First-principles data

- tantalum vanadium boride (Ta44VB90) in C2/m: r2SCAN formation energy -0.68 eV per atom
- CuZnAuSnS4 in I-4: r2SCAN+rVV10 magnetic moment per atom 0.00 μ_B/atom